With r2SCAN meta-GGA, we obtain for a free-standing 0.47 nm diameter [010] nanowire of Ni2Si (Pnma) (6 atoms per repeat, as Ni4Si2, 300 K, current along the wire) (remark: not checked against measurements) a ballistic conductance at E − EF = -0.2 eV of 3.91 G₀, a ballistic conductance at E − EF = -0.1 eV of 4.00 G₀, a ballistic conductance at E − EF = +0.1 eV of 4.00 G₀ and a ballistic conductance at E − EF = +0.2 eV of 4.02 G₀.
Calculations on a freestanding nanowire (growth direction [100], diameter 1.01 nm) of Pt (Fm-3m, No. 225) (periodic cell of 21 atoms, current parallel to the wire, at 300 K) with PBEsol + non-self-consistent spin-orbit coupling (remark: not checked against measurements) yield a ballistic conductance of 6.69 G₀, a Sharvin conductance per unit cross section GSh/A of 0.644 ×10¹⁵ S/m², a (G_bal/A)/(G_bal/A)_bulk of 0.366 and a bulk-normalized conductivity (CRTA, same τ as bulk) of 0.174.
Calculations on a freestanding nanowire (growth direction [100], diameter 1.19 nm) of NiSi (Pnma, No. 62) (48-atom Ni24Si24 repeat unit, axial transport at 300 K) with r2SCAN meta-GGA (remark: not checked against measurements) yield a ballistic conductance at E − EF = -0.2 eV of 4.38 G₀, a ballistic conductance at E − EF = -0.1 eV of 4.65 G₀, a ballistic conductance at E − EF = +0.1 eV of 4.07 G₀ and a ballistic conductance at E − EF = +0.2 eV of 4.95 G₀.
With PBEsol + non-self-consistent spin-orbit coupling on rescaled r2SCAN geometries, we obtain for a freestanding nanowire (growth direction [111], diameter 1.73 nm) of Nb (Im-3m, No. 229) (periodic cell of 37 atoms, current parallel to the wire, at 300 K) (remark: not checked against measurements; functionals differ widely on its moments; its moments gain little, and may vanish with more k-points; the k-mesh may miscount a channel) a ballistic conductance at E − EF = -0.2 eV of 27.9 G₀, a ballistic conductance at E − EF = -0.1 eV of 23.4 G₀, a ballistic conductance at E − EF = +0.1 eV of 25.7 G₀ and a ballistic conductance at E − EF = +0.2 eV of 23.8 G₀.
Calculations on a freestanding nanowire (growth direction [110], diameter 0.82 nm) of MoSi2 (I4/mmm, No. 139) (18-atom Mo6Si12 repeat unit, axial transport at 300 K) with PBEsol on rescaled r2SCAN geometries (remark: not checked against measurements; functionals differ widely on its moments; its moments gain little, and may vanish with more k-points) yield a ballistic conductance of 5.91 G₀, a Sharvin conductance per unit cross section GSh/A of 0.866 ×10¹⁵ S/m², a (G_bal/A)/(G_bal/A)_bulk of 7.12 and a bulk-normalized conductivity (CRTA, same τ as bulk) of 4.94.
Calculations on a freestanding nanowire (growth direction [111], diameter 0.94 nm) of W (Im-3m, No. 229) (periodic cell of 12 atoms, current parallel to the wire, at 300 K) with RPBE on rescaled r2SCAN geometries (remark: not checked against measurements) yield a ballistic conductance at E − EF = -0.2 eV of 9.04 G₀, a ballistic conductance at E − EF = -0.1 eV of 11.6 G₀, a ballistic conductance at E − EF = +0.1 eV of 10.8 G₀ and a ballistic conductance at E − EF = +0.2 eV of 12.4 G₀.
With PBEsol + non-self-consistent spin-orbit coupling on rescaled r2SCAN geometries, we obtain for a freestanding nanowire (growth direction [110], diameter 0.77 nm) of TaP (I41md, No. 109) (14-atom Ta7P7 repeat unit, axial transport at 300 K) (remark: not checked against measurements; partly reconstructed from the ideal cut) a ballistic conductance at E − EF = -0.2 eV of 2.28 G₀, a ballistic conductance at E − EF = -0.1 eV of 2.83 G₀, a ballistic conductance at E − EF = +0.1 eV of 2.01 G₀ and a ballistic conductance at E − EF = +0.2 eV of 2.11 G₀.
With PBEsol on rescaled r2SCAN geometries, we obtain for a freestanding nanowire (growth direction [111], diameter 0.47 nm) of Au (Fm-3m, No. 225) (periodic cell of 7 atoms, current parallel to the wire, at 300 K) (remark: not checked against measurements) a ballistic conductance at E − EF = -0.2 eV of 1.78 G₀, a ballistic conductance at E − EF = -0.1 eV of 1.99 G₀, a ballistic conductance at E − EF = +0.1 eV of 0.982 G₀ and a ballistic conductance at E − EF = +0.2 eV of 0.217 G₀.